Calculated properties

- the Σ15 (5-12)[11-2] symmetric tilt grain boundary in fcc Al: r2SCAN meta-GGA shortest Al-Al distance 2.51 Å